Calculated properties

Task: estimate the r2SCAN meta-GGA result for TiCoSi [Pnma].
Answer: net magnetic moment μ 0.28 μB per atom

Q: What does HSE06 hybrid DFT give for Be<sub>26</sub>PdS<sub>27</sub> [F-43m]?
A: The theoretical band gap is 0.35 eV.